Task: estimate the MACE-MPA-0 (machine-learned potential) result for ordered In₀.₅Al₁.₅O₃ (R3, no. 146) ((0001) plane strained biaxially by -1.2%).
Answer: V/N 10 Å³ per atom

Q: What does PET-OMat-S (machine-learned potential) give for Pb₆SeS₅ (C2/m, no. 12) ((010) plane strained biaxially by +0.75%)?
A: The V/N is 28 Å³ per atom.

Task: estimate the optB88-vdW result for ordered PbS₀.₂₅Se₀.₂₅Te₀.₅ (P2/m, no. 10) (remark: doubtful).
Answer: average electron effective mass 0.14 m_0

Q: What does DFT (PBEsol) give for ordered BaHf₀.₅Zr₀.₅O₃ (Fm-3m, no. 225) ((001) plane strained biaxially by -2%)?
A: The V/N is 14 Å³ per atom.